Q: What does HSE give for a neutral Fe vacancy defect in Ra2FeTaO6 in Fm-3m (40-atom host supercell) (remark: not the ground state; doubtful: the moment doesn't fit the electron count, so bands are partly filled on this k-mesh)?
A: The calculated max. energy gap near EF is 1.782 eV, the calculated HOMO-LUMO energy gap ΔEHL is 0.000 eV, the net spin magnetisation per cell is 17 μ_B and the largest single-site spin moment (m_max) is 4.197 μ_B.

Q: What does DSH give for MgH4O2Br2 in C2/m?
A: The calculated max. energy gap near EF is 7.721 eV and the calculated HOMO-LUMO energy gap ΔEHL is 7.721 eV.

Task: estimate the HSE result for AlB2N2P in I-4m2.
Answer: calculated max. energy gap near EF 2.011 eV and calculated HOMO-LUMO energy gap ΔEHL 2.011 eV

Q: What does HSE give for MgLa2GeO6 in R-3?
A: The calculated max. energy gap near EF is 5.995 eV and the calculated HOMO-LUMO energy gap ΔEHL is 5.995 eV.

Task: estimate the GGA-PBEsol result for a neutral Cd-on-Zn antisite (site 1 of 5) in MgCdZn5O7 in R3m (42-atom host supercell).
Answer: calculated max. energy gap near EF 0.367 eV and calculated HOMO-LUMO energy gap ΔEHL 0.367 eV

Q: What does HSE give for Rb5RaK4Cu2Sb4 in Cm (close pair)?
A: The calculated max. energy gap near EF is 1.204 eV and the largest single-site spin moment (m_max) is 0.000 μ_B.

Q: What does HSE give for a neutral As-on-P antisite (site 1 of 2) in Al7P4As3 in P1 (28-atom cell)?
A: The calculated max. energy gap near EF is 2.135 eV and the calculated HOMO-LUMO energy gap ΔEHL is 2.135 eV.

Q: What does GAM give for orthorhombic perovskite zinc metagermanate?
A: The calculated max. energy gap near EF is 2.420 eV and the calculated HOMO-LUMO energy gap ΔEHL is 2.420 eV.

Q: What does HSE give for Rb2Zn3O4 in C2/c?
A: The calculated max. energy gap near EF is 3.136 eV and the calculated HOMO-LUMO energy gap ΔEHL is 3.136 eV.

Q: What does r²SCAN give for Na2ThAg2Se4 in C2/m?
A: The calculated max. energy gap near EF is 1.564 eV and the calculated HOMO-LUMO energy gap ΔEHL is 1.564 eV.

Q: What does r²SCAN give for Ga incorporated on the Ti sublattice in HfTiN2O in I4mm (1/5 substitution)?
A: The calculated max. energy gap near EF is 1.896 eV and the calculated HOMO-LUMO energy gap ΔEHL is 0.000 eV.

Task: estimate the DD-r2SCANH result for ordered Mg0.5Cd0.5S0.5Te0.5 in I2_12_12_1.
Answer: calculated max. energy gap near EF 2.667 eV and calculated HOMO-LUMO energy gap ΔEHL 2.667 eV